{"formula": "Pb2GeF6", "sg": "P31m", "xc": "DFT-r2SCAN", "heat of formation [eV/atom]": -2.40}
{"formula": "tetragonal ordered TlI₁.₅Br₀.₅", "sg": "I4mm, No. 107", "xc": "DFT-r2SCAN", "remark": "without LO-TO splitting", "highest phonon wavenumber at q = 0 (without LO–TO splitting) [cm⁻¹]": 167}
{"formula": "tetragonal Rb₂CrCl₆", "sg": "I4/mmm, No. 139", "xc": "r2SCAN+rVV10", "density ρ [g/cc]": 3.12, "energy relative to competing phases [meV atom⁻¹]": 28, "E_coh [eV/atom]": 3.27}
{"formula": "trigonal Pb₂Bi₂HgTe₅", "sg": "P3̄m1, No. 164", "xc": "DFT-r2SCAN", "volume per atom [Å3/atom]": 36.2}
{"formula": "tetragonal Rb₂K₂I", "sg": "P4/nmm, No. 129", "xc": "r2SCAN+rVV10", "heat of formation [eV/atom]": -0.66}
{"formula": "Ag3P16I3", "sg": "Pmn21", "xc": "DFT-r2SCAN", "heat of formation [eV/atom]": -0.07}
{"formula": "SnTaS2", "sg": "P63/mmc", "xc": "DFT-r2SCAN", "density ρ [g/cc]": 7.18, "energy relative to competing phases [meV atom⁻¹]": 5, "DOS(EF) [per eV per atom]": 0.27, "measured": "density = 7.31 g/cm³ (density from cell, neutron powder diffraction)"}
{"formula": "trigonal SrMgBiH", "sg": "P3m1, No. 156", "xc": "DFT-r2SCAN", "theoretical energy gap [eV]": 1.80}
{"formula": "tetragonal Sb₁₆O₂₃", "sg": "P4̄2₁m, No. 113", "case": "gap: HSE06, wavelength: 589, thickness: 500", "xc": "r2SCAN with independent particles and HSE06's gap, at long wavelengths", "n(0) (IPA)": 2.12, "static birefringence Δn (IPA)": 0.039}
{"formula": "cubic IrAs₃", "sg": "Im3̄, No. 204", "xc": "Boltzmann equation in r2SCAN", "average lattice thermal conductivity at room temperature (r2SCAN) [W/m-K]": 24.7, "measured": "thermal conductivity = 9 W/(m K) (skutterudite, 300 K)"}
{"formula": "hexagonal KCaPt₂P₂", "sg": "P6̄m2, No. 187", "xc": "DFT-PBE", "volume per atom [Å3/atom]": 22.5}
{"formula": "cubic BaPb₃Se₄", "sg": "Pm3̄m, No. 221", "xc": "r2SCAN+rVV10", "heat of formation [eV/atom]": -1.07}
{"formula": "orthorhombic Rh₄As", "sg": "Cmmm, No. 65", "case": "compare: mixture", "xc": "DFT (LDA)", "theoretical LDA band gap [eV]": 0.00}
{"formula": "tetragonal CsSn₂I₄Br", "sg": "I4/mcm, No. 140", "xc": "r2SCAN+rVV10", "net magnetization [Bohr magnetons per atom]": 0.00}
{"formula": "Na2AgBiBr6", "sg": "R3", "xc": "r2SCAN+rVV10", "static dielectric constant κ": 10.4}
{"formula": "orthorhombic KBiOCl₂", "sg": "Cmcm, No. 63", "xc": "G0W0@r2SCAN (with r2SCAN's spin-orbit coupling added)", "theoretical minimum direct band gap (G0W0+SOC) [eV]": 5.49, "theoretical G0W0+SOC direct–fundamental gap difference [eV]": 0.02}